DFT results

We ran HSE06 hybrid DFT on an O atom (bonded to 2 Ge at 1.73 to 1.75 Å with an angle of 129°; 2.7 Å from the defect's centre; 4.0 Å into the amorphous GeO2 from the interface) at an O vacancy (charge 0; 1.5 Å into the amorphous GeO2 from the interface) in a stack of GeO2 on (001) germanium (remark: one small model of the interface) and found that its O IAO charge (ground state) is -0.82 e.
We ran HSE06 hybrid DFT on an O atom (bonded to 2 Si at 1.64 Å with an angle of 123°; 5.8 Å from the defect's centre; 3.8 Å into the amorphous SiO2 from the other interface) at interstitial H (charge +1; 3.1 Å into the amorphous SiO2 from the interface) in a stack of nitrided SiO2/4H-SiC(11-20) (remark: one small model of the interface) and found that its O IAO charge (ground state) is -0.91 e.